First-principles data

Q: What does revTPSS give for ordered Cd0.25Hg0.25Zn0.5Se0.5S0.5 (Pm) (remark: doubtful: it includes the strain energy of another functional's geometry)?
A: The energy of mixing from CdHgZn2S4 and CdHgZn2Se4 in the Pm structure is 6.404 meV/atom.